DFT results

gaseous AlMe2(thf), name: dimethyl(tetrahydrofuran)aluminium
functional: ωB97M-V//ωB97X-D3(BJ)
remark: not checked against measurements
adiabatic ionization energy: 4.31 eV

an extra Li atom in organosilicate glass (SiCOH) with one methyl group to each Si, Fermi level at mid-gap
functional: DD-PBE0 on r²SCAN geometries
remark: not checked against measurements; the glass is a bond-switching model
most stable charge state: 1 e

NiAs-type PtPb, geometry optimized at the r²SCAN level
functional: DFT-PBEsol
product ρλ of resistivity and mean free path (constant mean free path, along a): 8.74 ×10⁻¹⁶ Ω m²
product ρλ of resistivity and mean free path (constant mean free path, along c): 14.5 ×10⁻¹⁶ Ω m²
product ρλ of resistivity and mean free path (constant mean free path, from the conductivity's mean over directions): 10.1 ×10⁻¹⁶ Ω m²

the gas-phase dissociative electron attachment e⁻ + AlCl2(OPh) → AlCl(OPh) + Cl⁻
functional: ωB97M-V//ωB97X-D3(BJ)
remark: not checked against measurements
thermochemical threshold energy at 0 K: 1.51 eV

amorphous InGaO_x (In/Ga = 1/1), O atom (bonded to 3 Ga; 2.55 Å from the defect) at interstitial H (charge -1; as H on metal; nearest metals Ga at 1.6 Å, Ga at 2.0 Å, Ga at 2.8 Å, In at 3.2 Å and In at 3.2 Å)
functional: DFT-r2SCAN
remark: not checked against measurements; a learned potential made the glass; usually not the lowest form at this charge; without the cell's charged background, about 0.2 eV higher per unit of positive charge; with the core hole its sign may differ
initial-state O 1s binding-energy shift (relative to its element's mean in the defect-free film): -0.07 eV
initial-state O 1s binding-energy shift (relative to the same atom without the defect): -0.43 eV

interstitial H in amorphous In-Ga oxide (In:Ga = 1:5), 180-atom sample no. 8
functional: r²SCAN + transition-state theory
remark: a learned potential made the glass; the activation energy is too high, to judge by measurements
activation energy of the defect's diffusivity (charge +1, 100 to 400 °C): 1.31 eV
log10 of the diffusivity's Arrhenius prefactor in cm²/s (charge +1, 100 to 400 °C): -1.0

1T-rhodium ditelluride
functional: DFT-PBEsol
remark: without dispersion, so weakly bound layers or chains may lie too far apart
lattice constant a: 3.911 Å
lattice constant c: 5.297 Å
measured: a = 3.92, c = 5.41 Å (CdI2 type, high-temperature)

free pair of neutral iron and ruthenium atoms, zero of energy at infinitely separated atoms, lowest electronic state obtained
functional: scalar-relativistic MP2
remark: not checked against measurements; less sure, as one determinant describes the pair poorly
interaction energy (1 Å apart): 99.42 eV
interaction energy (1.8 Å apart): -1.397 eV
interaction energy (2 Å apart): -1.157 eV

the gas-phase ion-pair formation e⁻ + GeH3(CF3) → GeH3⁺ + CF3⁻ + e⁻
functional: ωB97M-V//ωB97X-D3(BJ)
remark: not checked against measurements
thermochemical threshold energy at 0 K: 9.37 eV

gas-phase reaction WF6 + Si(OCH3)(OSiH3)3 → W(CH3O)F5 + SiF(OSiH3)3, second reactant: a molecular model of a methoxy group; surface modeled: silica
functional: PW6B95-D3(BJ)//ωB97X-D3(BJ)
remark: not checked against measurements; part of the path wasn't followed, so the barrier may be higher
transition-state enthalpy at 298 K (relative to the separated reactants, singlet path): 40.2 kJ/mol

the aqueous conversion of [Ga(C3H6NO2)(H2O)4]²⁺ (octahedral, singlet, ligand bound by 1 amine N and 1 carboxyl O) to [Ga(C3H7NO2)(OH)(H2O)4]²⁺ (octahedral, singlet, ligand bound by 1 carboxyl O, protonated at amine N), balanced by liquid water; ligand, in any protonation state: L-alaninate
functional: ωB97M-V/SMD//B3LYP-D4 with no outer waters
remark: not checked against measurements
standard Gibbs energy change at 25 °C: 4.7 kJ/mol

substitutional defect Hf_W in an unsupported 2H-WSe2 sheet one monolayer thick
functional: r²SCAN+rVV10
remark: a lower bound, as the guest's own compounds aren't counted; not checked against measurements
formation energy when neutral (W-rich, with Hf from hcp Hf): -1.02 eV
formation energy when neutral (Se-rich, with Hf from hcp Hf): -2.64 eV

Ir self-diffusion along the coincidence interface of Ir(111) with Si-terminated 3C-SiC(111), matched at 4:3 surface cells, rotated by 30°, SiC strained by 1.9% and 1.9%
functional: RPBE
remark: the same calculation in r2SCAN missed its lab check; an idealized interface
activation energy including any defect formation (along [-101]): 3.55 eV
activation energy including any defect formation (along [1-21]): 3.55 eV
activation energy in the easiest direction minus the bulk's: -0.52 eV

the gas-phase dissociation CF3CHFCHF2⁻ (much stretched) → CF3CHF⁻ + CHF2, parent molecule: 1,1,1,2,3,3-hexafluoropropane
functional: ωB97M-V//ωB97X-D3(BJ)
remark: not checked against measurements
dissociation energy at 0 K: 2.46 eV

InGaZnO4 quenched into the amorphous state at 270 K ps⁻¹, O atom (bonded to 2 Ga and 1 Zn at 1.84 to 1.96 Å), sample 2, generated by quenching, no defect introduced
functional: HSE06 on r²SCAN geometries
remark: such values missed their lab check; a learned potential made the glass
quadrupole coupling C_Q of ¹⁷O: 4.95 MHz

pristine Mo(110), Ga atom (bonded to 3 C, and to 3 Mo of the surface) of intact adsorbed GaMe3, surface concentration Γ = 0.89 nm⁻²
functional: r²SCAN+rVV10
remark: at best metastable, as a reacted form is lower
shortest bond length Ga-C: 2.01 Å
longest bond length Ga-C: 2.03 Å
shortest bond length Ga-Mo (to the surface): 2.70 Å
longest bond length Ga-Mo (to the surface): 2.72 Å
height above the adsorbate-free surface's top heavy atom: 2.2 Å